formula & symmetry & system & functional & remark & cell spin magnetic moment [μB] & maximum local spin moment [μB] \\
\hline
NaBiSe2 & R3m & neutral Se interstitial, 32-atom cell & PBE+D4 & - & 2.002 & 0.633 \\
2H-SnS$_{2}$ & P-3m1 & Sb$_{\mathrm{Sn}}$, substitution level 1/9 & r2SCAN+rVV10 & doubtful & 0.481 & 0.077 \\
β-Ge$_{3}$N$_{4}$ & - & neutral V$_{\mathrm{N}}$ (site 2 of 2), periodic cell with 28 atoms & DFT-PBEsol & doubtful & 0.389 & 0.024 \\
ordered W$_{0.25}$Mo$_{0.75}$Te$_{2}$ & Pmm2 & neutral V$_{\mathrm{Mo}}$ (site 3 of 3), periodic cell with 24 atoms & rev-vdW-DF2 & doubtful & 0.334 & 0.064 \\